DFT results

1. Hf3Zr2Se6Te4 (space group P3m1), neutral Se antisite on the Te site (Se(Te)) (site 1 of 4), 45-atom supercell: DFT (LDA) density of states within about 0.4 eV of the Fermi energy 0.252 states/eV per atom
2. Sc3VRu4 (space group P4/mmm): r2SCAN+SOC density of states within about 0.4 eV of the Fermi energy 0.545 states/eV per atom
3. Y2BiPS2 (space group P-4m2): DFT (LDA) (remark: doubtful) density of states within about 0.4 eV of the Fermi energy 0.082 states/eV per atom
4. NbRuRhPt (space group Pmmm): r2SCAN+SOC density of states within about 0.4 eV of the Fermi energy 0.563 states/eV per atom
5. LaPd2O4 (space group I41/a), neutral La vacancy, 28-atom cell: LAK density of states within about 0.4 eV of the Fermi energy 0.716 states/eV per atom
6. MgAu5Bi (space group P4/mmm): hybrid DFT (HSE06) density of states within about 0.4 eV of the Fermi energy 0.308 states/eV per atom
7. Ca2Nb3O8 (space group C2/m): SCAN+rVV10 density of states within about 0.4 eV of the Fermi energy 0.277 states/eV per atom
8. HfSc5Au8 (space group Cmmm): DFT (r2SCAN) (remark: doubtful: the average over energy may be far from the value at the Fermi level itself, and can even change the other way) density of states within about 0.4 eV of the Fermi energy 0.680 states/eV per atom
9. Y5Zr3N8 (space group R-3m): hybrid DFT (HSE06) density of states within about 0.4 eV of the Fermi energy 0.181 states/eV per atom
10. Hf2Zr5C3N4 (space group Cm), neutral vacant Zr site (Va(Zr)) (site 3 of 5), 42-atom supercell: DFT (r2SCAN) density of states within about 0.4 eV of the Fermi energy 0.208 states/eV per atom
11. Ta3Nb4 (space group I4/mmm), W-for-Ta substitution (W(Ta)) (site 1 of 2), substituted fraction x = 1/15: BEEF-vdW density of states within about 0.4 eV of the Fermi energy 1.394 states/eV per atom
12. CuPt-ordered In0.5Ga0.5Sb (space group R3m): rev-vdW-DF2 density of states within about 0.4 eV of the Fermi energy 0.061 states/eV per atom
13. HfMoPt4Si6 (space group Pm): hybrid DFT (HSE06) density of states within about 0.4 eV of the Fermi energy 0.219 states/eV per atom
14. HfTe4 (space group P4/mcc): hybrid DFT (HSE06) density of states within about 0.4 eV of the Fermi energy 0.140 states/eV per atom
15. Ba4GeP (space group P4/mmm): DFT (LDA) density of states within about 0.4 eV of the Fermi energy 0.907 states/eV per atom
16. Mo3VS6Se2 (space group P3m1), neutral Mo vacancy (site 2 of 3), 36-atom cell: DFT (LDA) density of states within about 0.4 eV of the Fermi energy 0.424 states/eV per atom, spin polarisation near the Fermi level -5.84 %, cell spin magnetic moment 1.823 Bohr magnetons, max. atomic spin moment ms 0.558 Bohr magnetons